DFT results

IrTe2Cl (space group Pca21) / r2SCAN+rVV10 / net magnetic moment μ 0.00 μB/atom